Computed values

| formula | space group | case | functional | remark | migration barrier for diffusion along [001] (without zero-point energy) [eV] | migration barrier for diffusion along [001] (with zero-point energy) [eV] |
|---|---|---|---|---|---|---|
| dimolybdenum carbide | Pbcn | Bᵢ diffusion | r²SCAN | not checked against measurements | 2.20 | 2.16 |